First-principles data

## BiPSe3 (No. 11)
hybrid DFT (HSE06) results
remark: doubtful: it includes the strain energy of another functional's geometry
ΔHf: -0.08 eV per atom

## HgCd3Se2Te2 (R3m), -2% biaxial strain in the (10-10) plane
DFT (PBEsol) results
calculated VBM–CBM gap: 0.00 eV

## MgGeO3 (P21/m), +3% uniaxial strain along [010], other dimensions held
r2SCAN+D3(BJ) results
hole effective mass mh* harmonically averaged over directions: 3.756 m_e
strain-induced change in total energy: 9.396 meV per atom
applied uniaxial stress (σ > 0 for tension): 8.688 GPa

## intermetallic LuNi5 (No. 191)
DFT (r2SCAN) results
magnetization M: 0.32 μ_B/atom

## Ca3Sc2O6 (calcium scandium oxide) (No. 139)
mBEEF results
remark: doubtful: it includes the strain energy of another functional's geometry
ΔHf: -3.33 eV per atom

## intermetallic Lu4FeCd3 (No. 123)
DFT (PBEsol) results
DOS near EF (about ±0.2 eV): 0.679 states/eV per atom
arithmetic mean of the Voigt and Reuss shear moduli: 34.12 GPa
E_Hill: 88.95 GPa
elastic tensor component C11: 120.3 GPa
elastic tensor component C12: 41.56 GPa
elastic tensor component C13: 65.80 GPa

## Bi2GeN2O2 (No. 164)
DFT-LDA results
calculated VBM–CBM gap: 0.66 eV

## Ge3Sn2S2Te3 (No. 160)
DFT (r2SCAN) results
ΔHf: -0.14 eV per atom